PBEsol ΔSCF on r2SCAN+rVV10 geometries predicts that an F atom (in C5HF6O2; bonded to C; one of 6 alike) of reacted hexafluoroacetylacetone (enol) (split into C5HF6O2 (on Hf) and H (on O)) on amorphous HfO2 with 6.7 OH groups/nm² (surface coverage 0.84 nm⁻²) (remark: not checked against measurements; one small patch, and a learned potential made the glass; other products may be lower) has a core-level F 1s binding-energy shift (relative to F bonded to C in gaseous Hhfac, 1.34 Å from its heavy neighbour) of -1.96 eV. RPBE ΔSCF on r2SCAN+rVV10 geometries predicts that an F atom (bonded to 3 Rh of the surface) of reacted SF6 (split into F3S (on Rh) and 3 × F (on Rh)) on clean (111) surface of rhodium (surface coverage 1.01 nm⁻²) (remark: not checked against measurements; other products may be lower) has a core-level F 1s binding-energy shift (relative to F bonded to S in gaseous SF6, after adding the adsorbate-free surface's work function) of -6.90 eV. r2SCAN ΔSCF on r2SCAN+rVV10 geometries gives an F atom (in ClF, which has no bond to the surface; bonded to Cl) of reacted ClF3 (split into ClF (with no bond to the surface), CH3F (with CH3 from the slab, with no bond to the surface) and F (on Si)) on α-cristobalite SiO2(101) with a surface Si–CH3 density of 4.9 nm⁻² (surface coverage 0.61 nm⁻²) (remark: not checked against measurements; other products may be lower; less sure, as electrons probably drifted into a level that the hole pulls down) a core-level F 1s binding-energy shift (relative to F bonded to Cl in gaseous ClF3, the mean over its unlike such atoms) of -1.01 eV and a final-state (screening) part of the F 1s shift (relative to F bonded to Cl in gaseous ClF3, the mean over its unlike such atoms) of -0.74 eV. PBEsol ΔSCF on r2SCAN+rVV10 geometries gives an F atom (bonded to 2 Al of the surface; one of 2 alike) of reacted F2 (split into 2 × F (on Al)) on pristine NiAl(110) (surface coverage 1.08 nm⁻²) (remark: not checked against measurements; other products may be lower) a core-level F 1s binding-energy shift (relative to F bonded to F in gaseous F2, after adding the adsorbate-free surface's work function) of -7.05 eV. r2SCAN ΔSCF on r2SCAN+rVV10 geometries predicts that an F atom (bonded to Si, and to Al of the surface; F-Si 1.73 Å, F-surface Al 1.98 Å) of intact adsorbed SiF4 on amorphous Al2O3 surface at a coverage of 7.2 F atoms per nm² (surface coverage 0.90 nm⁻²) (remark: not checked against measurements; one small patch, and a learned potential made the glass; the surface is metastable, as it has a lower form; at best metastable, as a reacted form is lower; a bond of the surface opens) has a core-level F 1s binding-energy shift (relative to F bonded to Si in gaseous SiF4) of -1.15 eV, an initial-state part of the F 1s shift (relative to F bonded to Si in gaseous SiF4) of 0.53 eV and a final-state (screening) part of the F 1s shift (relative to F bonded to Si in gaseous SiF4) of -1.68 eV. r2SCAN ΔSCF on r2SCAN+rVV10 geometries predicts that an F atom (bonded to W; one of 4 alike) of intact adsorbed WF6 on Ir(111), with a quarter layer of O in fcc hollows (2×2) (coverage 0.98 per nm²) (remark: not checked against measurements; partly dissociated, with a bond stretched by over 18%; a bond of the surface opens) has a core-level F 1s binding-energy shift (relative to F bonded to W in gaseous WF6, after adding the adsorbate-free surface's work function) of -4.29 eV, an initial-state part of the F 1s shift (relative to F bonded to W in gaseous WF6, after adding the adsorbate-free surface's work function) of -2.25 eV and a final-state (screening) part of the F 1s shift (relative to F bonded to W in gaseous WF6, after adding the adsorbate-free surface's work function) of -2.04 eV. r2SCAN ΔSCF on r2SCAN+rVV10 geometries gives an F atom (bonded to 2 Zr of the surface) of reacted hexafluorobutadiene (split into C4F4 (on O and Zr) and 2 × F (on Zr)) on bare monoclinic ZrO2(-111) (coverage 0.75 per nm²) (remark: not checked against measurements; other products may be lower) a core-level F 1s binding-energy shift (relative to F bonded to C in gaseous C4F6, 1.35 Å from its heavy neighbour) of -4.68 eV, an initial-state part of the F 1s shift (relative to F bonded to C in gaseous C4F6, 1.35 Å from its heavy neighbour) of -2.47 eV and a final-state (screening) part of the F 1s shift (relative to F bonded to C in gaseous C4F6, 1.35 Å from its heavy neighbour) of -2.21 eV. RPBE ΔSCF on r2SCAN+rVV10 geometries predicts that an F atom (bonded to Al and Ru of the surface) of reacted MoF6 (split into F5Mo (on Al and Ru) and F (on Al and Ru)) on pristine RuAl(110) (surface coverage 1.00 nm⁻²) (remark: not checked against measurements; other products may be lower) has a core-level F 1s binding-energy shift (relative to F bonded to Mo in gaseous MoF6, after adding the adsorbate-free surface's work function) of -4.13 eV. r2SCAN ΔSCF on r2SCAN+rVV10 geometries predicts that an F atom (bonded to 3 Mo of the surface; one of 2 alike) of reacted hexafluorobutadiene (split into C4F4 (on Mo) and 2 × F (on Mo)) on clean (110) surface of molybdenum (surface coverage 0.89 nm⁻²) (remark: not checked against measurements; other products may be lower) has a core-level F 1s binding-energy shift (relative to F bonded to C in gaseous C4F6, 1.35 Å from its heavy neighbour, after adding the adsorbate-free surface's work function) of -4.49 eV, an initial-state part of the F 1s shift (relative to F bonded to C in gaseous C4F6, 1.35 Å from its heavy neighbour, after adding the adsorbate-free surface's work function) of -0.63 eV and a final-state (screening) part of the F 1s shift (relative to F bonded to C in gaseous C4F6, 1.35 Å from its heavy neighbour, after adding the adsorbate-free surface's work function) of -3.86 eV. r2SCAN ΔSCF on r2SCAN+rVV10 geometries predicts that an F atom (bonded to Mo, and to W of the surface; one of 2 alike) of intact adsorbed MoF6 on bare W(110) (coverage 0.88 per nm²) (remark: not checked against measurements; partly dissociated, with a bond stretched by over 18%; at best metastable, as a reacted form is lower; may include a change of magnetic state) has a core-level F 1s binding-energy shift (relative to F bonded to Mo in gaseous MoF6, after adding the adsorbate-free surface's work function) of -4.07 eV and a final-state (screening) part of the F 1s shift (relative to F bonded to Mo in gaseous MoF6, after adding the adsorbate-free surface's work function) of -2.78 eV. PBEsol ΔSCF on r2SCAN+rVV10 geometries predicts that an F atom (bonded to Si of the surface; one of 2 alike) of reacted F2 (split into 2 × F (on Si)) on Si0.5Ge0.5(100)-2×1 with 1 ML of H (one on every dimer atom) (surface coverage 0.82 nm⁻²) (remark: not checked against measurements; one random arrangement of the alloy; other products may be lower) has a core-level F 1s binding-energy shift (relative to F bonded to F in gaseous F2) of -6.21 eV. PBEsol ΔSCF on r2SCAN+rVV10 geometries predicts that an F atom (bonded to Si, and to Ru of the surface) of intact adsorbed SiMe3F on clean (0001) surface of ruthenium (surface coverage 0.99 nm⁻²) (remark: not checked against measurements; at best metastable, as a reacted form is lower) has a core-level F 1s binding-energy shift (relative to F bonded to Si in gaseous SiMe3F, after adding the adsorbate-free surface's work function) of -0.85 eV.